Computed values

* tetragonal (P42/nmc) Hf0.5Zr0.5O2, clamped to the polar phase's (001) plane at -1% biaxial strain, in its own lowest orientation, one quasi-random Hf16Zr16O64 cell: r2SCAN+rVV10 Born effective charge Z* of Hf (average) 5.33 e, Born effective charge Z* of Zr (average) 5.41 e, Born effective charge Z* of O (average) -2.68 e
* tetragonal (P42/nmc) Hf0.5Zr0.5O2 with uncompensated vacancies on 3.12% of the O sites, clamped to the polar phase's (001) plane at 0% biaxial strain, in its own lowest orientation, one quasi-random Hf16Zr16O62 cell: r2SCAN+rVV10 Born effective charge Z* of Hf (average) 5.38 e, Born effective charge Z* of Zr (average) 5.11 e, Born effective charge Z* of O (average) -2.71 e
* orthorhombic (oIII, Pca2_1) Hf₀.₅Zr₀.₅O₂ with 1.56% of its oxygen sites left vacant without charge compensation, (111) growth plane, +2% biaxial strain, disorder represented by a single quasi-random Hf₁₆Zr₁₆O₆₃ supercell: r2SCAN+rVV10 Born effective charge Z* of Hf (average) 5.29 e, Born effective charge Z* of Zr (average) 5.21 e, Born effective charge Z* of O (average) -2.66 e